Within r2SCAN meta-GGA, Cr segregant at the Ti-terminated Rh(111)/TiN(111) coincidence interface (1.00 nm² of interface per solute atom, surface cell ratio 16:13, relative rotation 13.9°, residual TiN strain -0.4% / -0.4%) (remark: not checked against measurements; an idealized interface, with no sites tried inside the TiN; the conductor would break within itself first) is found to have a free-surface segregation energy from a substitutional site in bulk Rh (negative if bound) (solute on the TiN fracture surface) of 1.26 eV.
A defect pair of oxygen-site nitrogen and a hydrogen interstitial in orthorhombic HfO₂ (hafnium oxide) [Pca2₁] (charge +1, spin 1/2, on the O site with 3 Hf at a mean 2.10 Å, about C1 symmetry, nucleus: H with 1 N at 1.02 Å and 1 Hf at 2.56 Å, part of the defect, 1.02 Å from the atom with the most spin) was studied in HSE06 hybrid DFT (remark: this charge is never the stable one; the electron may be partly the host's own), where its principal ¹H hyperfine value (smallest in size) equals 14.7 MHz, its principal ¹H hyperfine value (middle in size) equals -39.1 MHz and its principal ¹H hyperfine value (largest in size) equals -72.7 MHz.
An O atom (bonded to 2 In and 2 Zn; 3.24 Å from the defect) at an O vacancy holding one H (charge +1; as H on metal; the missing O was bonded to 2 In and 2 Zn; nearest metals In at 1.9 Å, Zn at 2.0 Å, Zn at 2.2 Å, In at 3.0 Å and Ga at 3.0 Å) in amorphous In-Ga-Zn-O (In:Ga:Zn = 1:1:4) was studied in r2SCAN meta-GGA (remark: not checked against measurements; a learned potential made the glass; without the cell's charged background, about 0.2 eV higher per unit of positive charge; with the core hole its sign may differ), where its initial-state O 1s binding-energy shift (relative to its element's mean in the defect-free film) equals 0.42 eV and its initial-state O 1s binding-energy shift (relative to the same atom without the defect) equals 0.30 eV.
A defect pair of aluminum-site gallium and the nitrogen self-interstitial in AlN (aluminum nitride) (charge +2, spin 1/2, about C1 symmetry, nucleus: Al with 4 N at 1.83 to 2.00 Å, 2.48 Å from the atom with the most spin) was studied in DD-PBE0 on HSE06 geometries, where its quadrupole coupling eQVzz/h of ²⁷Al equals 21.6 MHz and its net spin on the atom (in its Voronoi cell) equals 0.020 electrons.